the RPA on formation and cohesion (on r²SCAN's orbitals) gives chalcopyrite magnesium silicon diphosphide (I-42d) a RPA atomization energy per atom of 3.67 eV atom⁻¹ and a compound formation energy from RPA total energies of -0.55 eV atom⁻¹.

r2SCAN meta-GGA predicts that ordered ScTe<sub>0.25</sub>S<sub>0.75</sub> (Cmmm) (NM calculation) has a bulk modulus K of 92 GPa.

r²SCAN+rVV10 predicts that alpha-elemental boron has a bulk modulus K of 217 GPa. Experimentally, B (phase not stated) has a bulk modulus of 178 GPa (isothermal).

r2SCAN meta-GGA predicts that FeIrO<sub>4</sub> (I4<sub>1</sub>md) has a computed energy band gap of 0.00 eV.